A C atom (bonded to 3 F, and to Ru of the surface) of intact adsorbed CF3 on H_fcc/Ru(0001) at θ_H = 1 (coverage = 0.99/nm2) was studied in RPBE ΔSCF on r2SCAN+rVV10 geometries (remark: not checked against measurements; at best metastable, as a reacted form is lower), where its XPS chemical shift of C 1s vs. C bonded to 4 H in CH₄(g) (adsorbate-free surface work function added) equals 3.19 eV. F_i defect in amorphous In-Ga-Zn oxide, cation ratio In:Ga:Zn = 2:2:1 (mean value over the sites) was studied in HSE06 + transition-state theory with r2SCAN prefactors (remark: a learned potential made the glass; not checked against measurements; a lower hop is often missed; one hop doesn't show how mobile it is), where its lg of the lowest-barrier F migration-hop rate in s⁻¹, charge -1, at 100 °C equals 1.1, its lg of the lowest-barrier F migration-hop rate in s⁻¹, charge -1, at 250 °C equals 4.4 and its lg of the lowest-barrier F migration-hop rate in s⁻¹, charge -1, at 400 °C equals 6.3.